Calculated properties

When cubic strontium difluoride(110) [Fm-3m] (t_film = 10.2 Å) is calculated with WC, the surface energy γ is 0.6 J m⁻². In the lab, SrF2 (fluorite, Fm-3m) shows a surface energy of 0.26 J/m² (controlled cleavage).